Within LDA, SnHf3Ge4 [P3m1] is found to have a density of states N(E) averaged over approximately E_F ± 0.4 eV of 0.563 states/eV per atom.
Within PBE+U, Cs2K2Co3O5 [P-1] is found to have a net spin moment of 0.00 μB/atom.
Within PET-OMAD-S (machine-learned potential), VNbCN [R3m] is found to have a heat of formation of -0.90 eV atom⁻¹.
PtHg2 [P4/mmm] (+3% uniaxial strain along [110], other dimensions held) was studied in PET-MAD-S 1.6 (machine-learned potential), where its lowest zone-center optical phonon frequency (negative if imaginary) equals 44.55 cm⁻¹.
CuAl7 [C2/m] (-1.2% (001) biaxial strain) was studied in r²SCAN, where its distance from aluminum to the furthest atom in its first coordination sphere equals 2.835 Å and its strain perpendicular to the (001) plane equals 0.894 %.
Within GGA-PBE, Bi4AsO4Br [C2/m] (uniaxial strain ε = -1% along [100]) is found to have a distance from bromine to the furthest atom in its first coordination sphere of 4.224 Å and a mean transverse strain ε_trans of 0.201 %.
Within GW (G0W0@PBEsol), tetragonal BaTiO3 (+0.75% (001) biaxial strain) is found to have a calculated lowest direct bandgap of 3.631 eV. Experimentally, unstrained BaTiO3 (tetragonal, P4mm) has a smallest direct gap of 3.13 eV (single crystal, 298 K, from k^2 extrapolation, optical absorption edge).
TiNbN2 [C2/m] was studied in LDA, where its a-axis lattice constant equals 15.65 Å, its cell parameter along the b axis equals 3.011 Å, its lattice constant c equals 5.248 Å, its ρ equals 7.203 g/cm³, its average nearest-neighbour interatomic distance equals 2.115 Å and its conventional unit cell angle β equals 109.3 deg.